a 2-atom Rh cluster on TiN(111), with a full layer of F in the places of the next N, lowest form found, including any reaction with the surface | RPBE (remark: the same calculation in r2SCAN+rVV10 missed its lab check; it reacts with the surface, and a lower structure may well be missing; an idealized termination) | binding energy per atom against isolated adatoms (positive if bound): 1.12 eV | energy per atom relative to the bulk metal: 2.28 eV | binding energy per atom against free atoms (positive if bound): 2.71 eV
a 5-atom Mo cluster on α-cristobalite SiO2(101) with 4.9 Si-H per nm², lowest form found, unreacted with the surface | DFT-PBEsol (remark: the same calculation in r2SCAN+rVV10 missed its lab check; rests on an intact structure that is metastable against reacting with the surface) | binding energy per atom against isolated adatoms (positive if bound): 3.78 eV | energy to detach one atom as an isolated adatom: 5.33 eV | energy per atom relative to the bulk metal: 3.22 eV | binding energy per atom against free atoms (positive if bound): 3.90 eV